Simulation summary

1. KSeO4 [P-1]: MACE-MPA-0+D3(BJ) (machine-learned potential) lowest ω_opt(Γ) (< 0 if imaginary) 51.37 cm^-1
2. KZnN3O6 [R3], on the lattice of KCdN3O6: HSE06+BSE binding energy of the lowest Q = 0 exciton 3.072 eV, spectral position of the lowest-energy bright exciton 3.006 eV